First-principles data

reaction Hf(CH3)2Cp2(g) + SiH3CH3(g) → HfSi(s) + 2 CpH(g) + 1/2 C2H4(g) + 2 CH4(g) by RPBE//rev-vdW-DF2 (remark: this method missed its lab check, putting depositions too far uphill) → reaction energy (electronic) -0.35 eV, reaction free energy ΔG(T = 200 °C, p_i = 1 bar for each gas) -1.81 eV, reaction free energy ΔG(T = 300 °C, p_i = 1 bar for each gas) -2.13 eV, reaction free energy ΔG(T = 400 °C, p_i = 1 bar for each gas) -2.44 eV
reaction 9 Cu(P(CH3)3)Cp(g) + 15/2 [AlH(CH3)2]2(g) → Cu9Al4(s) + 3 Al(CH3)2Cp(g) + 8 Al(CH3)3(g) + 6 CpH(g) + 9 P(CH3)3(g) + 9/2 H2(g) by rev-vdW-DF2 (remark: this method missed its lab check, putting depositions too far uphill) → reaction energy (electronic) -2.00 eV, reaction free energy ΔG(T = 200 °C, p_i = 1 bar for each gas) -11.72 eV, reaction free energy ΔG(T = 300 °C, p_i = 1 bar for each gas) -13.61 eV, reaction free energy ΔG(T = 400 °C, p_i = 1 bar for each gas) -15.47 eV
the reaction Ti(CH3)2Cp2(g) + 2 SiH3N(CH3)2(g) → TiSi2(s) + 2 CpH(g) + 2 CH3NCH2(g) + 1/2 C2H4(g) + 3 H2(g) + CH4(g) by RPBE//rev-vdW-DF2 (remark: this method missed its lab check, putting depositions too far uphill) → reaction energy (electronic) 1.70 eV, reaction free energy ΔG(T = 200 °C, p_i = 1 bar for each gas) -2.18 eV, reaction free energy ΔG(T = 300 °C, p_i = 1 bar for each gas) -2.90 eV, reaction free energy ΔG(T = 400 °C, p_i = 1 bar for each gas) -3.61 eV
MoSi2 deposition via Mo(C6H6)2(g) + Si2H6(g) → MoSi2(s) + 2 C6H6(g) + 3 H2(g) by optB88-vdW//rev-vdW-DF2 (remark: this method missed its lab check, putting depositions too far uphill) → reaction energy (electronic) -3.08 eV, reaction free energy ΔG(T = 200 °C, p_i = 1 bar for each gas) -4.80 eV, reaction free energy ΔG(T = 300 °C, p_i = 1 bar for each gas) -5.13 eV, reaction free energy ΔG(T = 400 °C, p_i = 1 bar for each gas) -5.47 eV
reaction 1/4 [Al(CH3)2Cl]2(g) + 1/4 [CuCl]4(g) → Cu(s) + 1/2 AlCl3(g) + CH3(g) by optB88-vdW//rev-vdW-DF2 (remark: this method missed its lab check, putting depositions too far uphill) → reaction energy (electronic) 1.07 eV, reaction free energy ΔG(T = 200 °C, p_i = 1 bar for each gas) 0.34 eV, reaction free energy ΔG(T = 300 °C, p_i = 1 bar for each gas) 0.21 eV, reaction free energy ΔG(T = 400 °C, p_i = 1 bar for each gas) 0.09 eV
reaction Hf(N(CH3)2)3Cp(g) + (CH3)3CNH2(g) → HfN(s) + CpH(g) + CH3C(CH2)CH3(g) + 5/2 HN(CH3)2(g) + 1/2 CH3NCH2(g) by rev-vdW-DF2 (remark: this method missed its lab check, putting depositions too far uphill) → reaction energy (electronic) 1.03 eV, reaction free energy ΔG(T = 200 °C, p_i = 1 bar for each gas) -1.38 eV, reaction free energy ΔG(T = 300 °C, p_i = 1 bar for each gas) -1.84 eV, reaction free energy ΔG(T = 400 °C, p_i = 1 bar for each gas) -2.29 eV
reaction TaI5(g) + NH3(g) → TaN(s) + 3/2 H2(g) + 5/2 I2(g) by rev-vdW-DF2 (remark: this method missed its lab check, putting depositions too far uphill) → reaction energy (electronic) 1.62 eV, reaction free energy ΔG(T = 200 °C, p_i = 1 bar for each gas) 0.27 eV, reaction free energy ΔG(T = 300 °C, p_i = 1 bar for each gas) 0.06 eV, reaction free energy ΔG(T = 400 °C, p_i = 1 bar for each gas) -0.14 eV
reaction Ni(Me-amd)2(g) + 8 O3(g) → Ni(s) + 4 CO2(g) + 4 HCN(g) + 7 H2(g) + 8 O2(g), Me-amd: N,N'-dimethylacetamidinate by rev-vdW-DF2 (remark: this method missed its lab check, putting depositions too far uphill) → reaction energy (electronic) -19.57 eV, reaction free energy ΔG(T = 200 °C, p_i = 1 bar for each gas) -30.17 eV, reaction free energy ΔG(T = 300 °C, p_i = 1 bar for each gas) -32.06 eV, reaction free energy ΔG(T = 400 °C, p_i = 1 bar for each gas) -33.95 eV
reaction Mo(N(CH3)2)4(g) + 2 CH3OH(g) → Mo(s) + 4 HN(CH3)2(g) + 2 HCHO(g) by RPBE//rev-vdW-DF2 (remark: this method missed its lab check, putting depositions too far uphill) → reaction energy (electronic) 0.00 eV, reaction free energy ΔG(T = 200 °C, p_i = 1 bar for each gas) -2.33 eV, reaction free energy ΔG(T = 300 °C, p_i = 1 bar for each gas) -2.78 eV, reaction free energy ΔG(T = 400 °C, p_i = 1 bar for each gas) -3.22 eV
reaction 3 AlH3(N(CH3)3)(g) + WF6(g) → W(s) + 3 AlHF2(g) + 3 N(CH3)3(g) + 3 H2(g) by r²SCAN+rVV10//rev-vdW-DF2 (remark: this method missed its lab check, putting depositions too far uphill) → reaction energy (electronic) -3.48 eV, reaction free energy ΔG(T = 200 °C, p_i = 1 bar for each gas) -7.16 eV, reaction free energy ΔG(T = 300 °C, p_i = 1 bar for each gas) -7.86 eV, reaction free energy ΔG(T = 400 °C, p_i = 1 bar for each gas) -8.56 eV
reaction of PtF6 gas with 3 HCOOH gas to form solid platinum, 3 CO2(g) and 6 HF(g) by RPBE//rev-vdW-DF2 (remark: this method missed its lab check, putting depositions too far uphill) → reaction energy (electronic) -8.93 eV, reaction free energy ΔG(T = 200 °C, p_i = 1 bar for each gas) -12.19 eV, reaction free energy ΔG(T = 300 °C, p_i = 1 bar for each gas) -12.83 eV, reaction free energy ΔG(T = 400 °C, p_i = 1 bar for each gas) -13.48 eV
reaction 8 Ti(CH3)Cl3(g) + SiCl4(g) + 4 H2(g) → TiSi(s) + 7 TiCl4(g) + 8 CH4(g) by optB88-vdW//rev-vdW-DF2 (remark: this method missed its lab check, putting depositions too far uphill) → reaction energy (electronic) -8.39 eV, reaction free energy ΔG(T = 200 °C, p_i = 1 bar for each gas) -7.91 eV, reaction free energy ΔG(T = 300 °C, p_i = 1 bar for each gas) -7.97 eV, reaction free energy ΔG(T = 400 °C, p_i = 1 bar for each gas) -7.99 eV
reaction Ir(CH2CHCH2)(CO)3(g) + 6 H2O(g) → Ir(cr) + 3 CO2(g) + 3 CO(g) + 17/2 H2(g) by rev-vdW-DF2 (remark: this method missed its lab check, putting depositions too far uphill) → reaction energy (electronic) 4.50 eV, reaction free energy ΔG(T = 200 °C, p_i = 1 bar for each gas) -1.25 eV, reaction free energy ΔG(T = 300 °C, p_i = 1 bar for each gas) -2.10 eV, reaction free energy ΔG(T = 400 °C, p_i = 1 bar for each gas) -2.98 eV
reaction of Rh(CH2CHCH2)3(g) with 3/4 (CH3)3CNH2(g) to give Rh(s), 45/16 CH3C(CH2)CH3(g) and 3/4 HCN(g) by rev-vdW-DF2 (remark: this method missed its lab check, putting depositions too far uphill) → reaction energy (electronic) -0.72 eV, reaction free energy ΔG(T = 200 °C, p_i = 1 bar for each gas) -2.39 eV, reaction free energy ΔG(T = 300 °C, p_i = 1 bar for each gas) -2.72 eV, reaction free energy ΔG(T = 400 °C, p_i = 1 bar for each gas) -3.04 eV
reaction 2 Ni(iPr-amd)2(g) + 7 Al(CH3)3(g) → Ni2Al3(s) + 4 Al(iPr-amd)(CH3)2(g) + 13/3 CH3CCH(g) + 65/6 H2(g), iPr-amd: N,N'-diisopropylacetamidinate by r²SCAN+rVV10//rev-vdW-DF2 (remark: this method missed its lab check, putting depositions too far uphill) → reaction energy (electronic) 1.51 eV, reaction free energy ΔG(T = 200 °C, p_i = 1 bar for each gas) -5.03 eV, reaction free energy ΔG(T = 300 °C, p_i = 1 bar for each gas) -6.03 eV, reaction free energy ΔG(T = 400 °C, p_i = 1 bar for each gas) -7.05 eV
the reaction Co(Me-amd)2(g) + 4 SiH3Cl(g) → CoSi2(s) + 2 CH3CHNCH3(g) + 2 SiCl2(g) + 2 HCN(g) + 7 H2(g), Me-amd: N,N'-dimethylacetamidinate by rev-vdW-DF2 (remark: this method missed its lab check, putting depositions too far uphill) → reaction energy (electronic) 3.52 eV, reaction free energy ΔG(T = 200 °C, p_i = 1 bar for each gas) -2.09 eV, reaction free energy ΔG(T = 300 °C, p_i = 1 bar for each gas) -3.10 eV, reaction free energy ΔG(T = 400 °C, p_i = 1 bar for each gas) -4.11 eV
the reaction Cu(hfac)2(g) + [Al(N(CH3)2)3]2(g) + 13/2 H2(g) → CuAl(s) + Al(N(CH3)2)2(hfac)(g) + 4 CH3NCH2(g) + CH3CCH(g) + C2H4(g) + 2 H2O(g) + 6 HF(g), hfac: hexafluoroacetylacetonate by r²SCAN+rVV10//rev-vdW-DF2 (remark: this method missed its lab check, putting depositions too far uphill) → reaction energy (electronic) 2.60 eV, reaction free energy ΔG(T = 200 °C, p_i = 1 bar for each gas) -3.13 eV, reaction free energy ΔG(T = 300 °C, p_i = 1 bar for each gas) -4.39 eV, reaction free energy ΔG(T = 400 °C, p_i = 1 bar for each gas) -5.63 eV
reaction 5 MoOCl4(g) + 4 Si2Cl6(g) + 17 H2(g) → Mo5Si3(s) + 5 SiCl4(g) + 24 HCl(g) + 5 H2O(g) by RPBE//rev-vdW-DF2 (remark: this method missed its lab check, putting depositions too far uphill) → reaction energy (electronic) 2.62 eV, reaction free energy ΔG(T = 200 °C, p_i = 1 bar for each gas) -2.45 eV, reaction free energy ΔG(T = 300 °C, p_i = 1 bar for each gas) -3.67 eV, reaction free energy ΔG(T = 400 °C, p_i = 1 bar for each gas) -4.84 eV
reaction ZrCpCl3(g) + Si2Cl6(g) + 7 H2(g) → ZrSi2(s) + 5/2 C2H4(g) + 9 HCl(g) by optB88-vdW//rev-vdW-DF2 (remark: this method missed its lab check, putting depositions too far uphill) → reaction energy (electronic) 8.43 eV, reaction free energy ΔG(T = 200 °C, p_i = 1 bar for each gas) 6.60 eV, reaction free energy ΔG(T = 300 °C, p_i = 1 bar for each gas) 6.15 eV, reaction free energy ΔG(T = 400 °C, p_i = 1 bar for each gas) 5.73 eV
the reaction 12 ScSi(s) + [Sc(N(CH3)2)3]2(g) → 8 ScH2(s) + 6 ScN(s) + 12 SiC(s) + 10 H2(g) by r²SCAN+rVV10//rev-vdW-DF2 (remark: this method missed its lab check, putting depositions too far uphill) → reaction energy (electronic) -20.47 eV, reaction free energy ΔG(T = 200 °C, p_i = 1 bar for each gas) -27.03 eV, reaction free energy ΔG(T = 300 °C, p_i = 1 bar for each gas) -27.61 eV, reaction free energy ΔG(T = 400 °C, p_i = 1 bar for each gas) -28.22 eV
reaction Sc(acac)3(g) + SiH3N(CH3)2(g) → ScSi(s) + 9/4 CH3C(O)CHCCH2(g) + CH3NCH2(g) + 15/4 CO(g) + 23/4 H2(g), acac: acetylacetonate by RPBE//rev-vdW-DF2 (remark: this method missed its lab check, putting depositions too far uphill) → reaction energy (electronic) 14.18 eV, reaction free energy ΔG(T = 200 °C, p_i = 1 bar for each gas) 5.12 eV, reaction free energy ΔG(T = 300 °C, p_i = 1 bar for each gas) 3.54 eV, reaction free energy ΔG(T = 400 °C, p_i = 1 bar for each gas) 1.96 eV
the reaction Co(Me-amd)2(g) + 4 Zn(C2H5)2(g) → Co(s) + 4 Zn(g) + 10 C2H4(g) + 4 HCN(g) + 7 H2(g), Me-amd: N,N'-dimethylacetamidinate by RPBE//rev-vdW-DF2 (remark: this method missed its lab check, putting depositions too far uphill) → reaction energy (electronic) 12.64 eV, reaction free energy ΔG(T = 200 °C, p_i = 1 bar for each gas) -2.07 eV, reaction free energy ΔG(T = 300 °C, p_i = 1 bar for each gas) -4.68 eV, reaction free energy ΔG(T = 400 °C, p_i = 1 bar for each gas) -7.28 eV
5 Ti(CH3CH(CH3)O)4 + 3 SiCl4 → Ti5Si3 + 20 CH3C(CH3)O + 4 H2 + 12 HCl (Ti5Si3 solid, all other species gaseous) by r²SCAN+rVV10//rev-vdW-DF2 (remark: this method missed its lab check, putting depositions too far uphill) → reaction energy (electronic) 42.03 eV, reaction free energy ΔG(T = 200 °C, p_i = 1 bar for each gas) 17.37 eV, reaction free energy ΔG(T = 300 °C, p_i = 1 bar for each gas) 12.95 eV, reaction free energy ΔG(T = 400 °C, p_i = 1 bar for each gas) 8.55 eV
the reaction RuCp2(g) + 15/4 Al(CH3)3(g) → RuAl(s) + 11/4 AlCp(g) + 15/2 CH4(g) by RPBE//rev-vdW-DF2 (remark: this method missed its lab check, putting depositions too far uphill) → reaction energy (electronic) -2.27 eV, reaction free energy ΔG(T = 200 °C, p_i = 1 bar for each gas) -4.56 eV, reaction free energy ΔG(T = 300 °C, p_i = 1 bar for each gas) -5.04 eV, reaction free energy ΔG(T = 400 °C, p_i = 1 bar for each gas) -5.49 eV
reaction Ni(acac)2(g) + 1/2 Si2H6(g) → NiSi(s) + 2 Hacac(g) + 1/2 H2(g), Hacac: acetylacetone (enol), acac: acetylacetonate by RPBE//rev-vdW-DF2 (remark: this method missed its lab check, putting depositions too far uphill) → reaction energy (electronic) -1.62 eV, reaction free energy ΔG(T = 200 °C, p_i = 1 bar for each gas) -2.28 eV, reaction free energy ΔG(T = 300 °C, p_i = 1 bar for each gas) -2.42 eV, reaction free energy ΔG(T = 400 °C, p_i = 1 bar for each gas) -2.56 eV
the reaction 2 MoI4(g) + (CH3)2NNH2(g) → Mo2N(s) + CH3NCH2(g) + 3/2 H2(g) + 4 I2(g) by rev-vdW-DF2 (remark: this method missed its lab check, putting depositions too far uphill) → reaction energy (electronic) 1.37 eV, reaction free energy ΔG(T = 200 °C, p_i = 1 bar for each gas) -0.99 eV, reaction free energy ΔG(T = 300 °C, p_i = 1 bar for each gas) -1.38 eV, reaction free energy ΔG(T = 400 °C, p_i = 1 bar for each gas) -1.77 eV
reaction Ni(CH2CHCH2)Cp(g) + 3 SiH3N(CH3)2(g) → NiSi2(s) + CpH(g) + SiH3CH2CHCH2(g) + 3 HN(CH3)2(g) + H2(g) by RPBE//rev-vdW-DF2 (remark: this method missed its lab check, putting depositions too far uphill) → reaction energy (electronic) -1.53 eV, reaction free energy ΔG(T = 200 °C, p_i = 1 bar for each gas) -2.51 eV, reaction free energy ΔG(T = 300 °C, p_i = 1 bar for each gas) -2.76 eV, reaction free energy ΔG(T = 400 °C, p_i = 1 bar for each gas) -3.00 eV
the reaction 7 Al(CH3CH(CH2)CH3)3(g) + ZrI4(g) → ZrAl3(s) + 4 Al(CH3CH(CH2)CH3)2I(g) + 13 CH3C(CH2)CH3(g) + 13/2 H2(g) by RPBE//rev-vdW-DF2 (remark: this method missed its lab check, putting depositions too far uphill) → reaction energy (electronic) 4.73 eV, reaction free energy ΔG(T = 200 °C, p_i = 1 bar for each gas) -8.12 eV, reaction free energy ΔG(T = 300 °C, p_i = 1 bar for each gas) -10.41 eV, reaction free energy ΔG(T = 400 °C, p_i = 1 bar for each gas) -12.71 eV
reaction Pt(acac)2(g) → Pt(s) + 9/2 C(s) + 2 CO2(g) + 7/2 CH4(g), acac: acetylacetonate by rev-vdW-DF2 (remark: this method missed its lab check, putting depositions too far uphill) → reaction energy (electronic) -3.86 eV, reaction free energy ΔG(T = 200 °C, p_i = 1 bar for each gas) -6.95 eV, reaction free energy ΔG(T = 300 °C, p_i = 1 bar for each gas) -7.52 eV, reaction free energy ΔG(T = 400 °C, p_i = 1 bar for each gas) -8.09 eV
reaction MoH2Cp2(g) + 13/2 H2(g) + NH3(g) → MoN(s) + 2 C2H2(g) + 6 CH4(g) by RPBE//rev-vdW-DF2 (remark: this method missed its lab check, putting depositions too far uphill) → reaction energy (electronic) -3.68 eV, reaction free energy ΔG(T = 200 °C, p_i = 1 bar for each gas) -3.18 eV, reaction free energy ΔG(T = 300 °C, p_i = 1 bar for each gas) -3.26 eV, reaction free energy ΔG(T = 400 °C, p_i = 1 bar for each gas) -3.31 eV
reaction 19 HfSi(s) + HfCp2Cl2(g) → 19/2 HfSi2(s) + 10 HfC(s) + 1/2 HfCl4(g) + 5 H2(g) by optB88-vdW//rev-vdW-DF2 (remark: this method missed its lab check, putting depositions too far uphill) → reaction energy (electronic) -6.10 eV, reaction free energy ΔG(T = 200 °C, p_i = 1 bar for each gas) -10.06 eV, reaction free energy ΔG(T = 300 °C, p_i = 1 bar for each gas) -10.57 eV, reaction free energy ΔG(T = 400 °C, p_i = 1 bar for each gas) -11.12 eV